Computed values

Formula  Space group  Functional  Modulus of rigidity (G) [GPa]  Elastic modulus [GPa]  measured
YCaTe2  P4/mmm  r2SCAN meta-GGA  31  78  -
Ta3W2B12  P6/mmm  r2SCAN meta-GGA  237  564  -
MoO3-II  P2_1/m  r2SCAN+U  39  90  -
Cr16O23  P2  r2SCAN+U  113  288  -
TaTl3Te4  I-43m  r2SCAN+rVV10  8  20  -
LiFe2F6  P42nm  r2SCAN+U  35  91  -
InTaCl3  R-3  r2SCAN meta-GGA  7  19  -
Co5Mn4Ti3Ge4  R3m  r2SCAN meta-GGA  111  274  -
Ga2TlNaTe3  C2/m  r2SCAN+rVV10  15  38  -
Mg2BaSi2O7  C2/c  r2SCAN meta-GGA  43  106  -
HgV2O6  C2/m  r2SCAN+D4  34.2  88.1  -
CuNa2AsS4  C2  r2SCAN meta-GGA  10.8  29.1  -
GaAlO3  R32  r2SCAN meta-GGA  129  330  -
FeSbP4O14  Pna2_1  r2SCAN+U  57  131  -
MoTa  P4/nmm  r2SCAN meta-GGA  98  259  -
Cr2Ni2Ge2O9  P-3c1  r2SCAN+U  117  300  -
Ta2Ti3MgN6  C2/m  DFT (PBEsol)  193  476  -
AlScO3  Pna2_1  r2SCAN meta-GGA  85  219  AlScO3 (perovskite, Pnma): shear modulus = 140 GPa (isotropic aggregate value)
ZnNa4P2  R-3m  r2SCAN+rVV10  14  36  -
GeV2O6  P-1  r2SCAN+U  70  182  -
W7Ti2La4O27  P321  r2SCAN meta-GGA  101  263  -
Cu5NaCs2Se6  P-4m2  r2SCAN meta-GGA  16  42  -
Zr3Y4O12  P-1  r2SCAN meta-GGA  81  210  -
Zn3Ag6PdRhRu4Ge2Si  P4mm  DFT (PBEsol)  61  163  -
Sc2SrSe4  Pnma  r2SCAN+rVV10  37  93  -
OsRuK2O6  R3  r2SCAN+rVV10  33  87  -
TiNb3Te3I5  Cm  r2SCAN+rVV10  18  44  -
NbTa2N3  P-62m  r2SCAN meta-GGA  193  483  -
Zn4Rb3As4Br  P4/mmm  DFT (PBEsol)  18  45  -
CrNa2O2  P-3m1  r2SCAN meta-GGA  26  68  -
GaMoF6  R-3  r2SCAN+U+rVV10  34  81  -
Pb2Cu3PdO7  P2/m  r2SCAN meta-GGA  37  101  -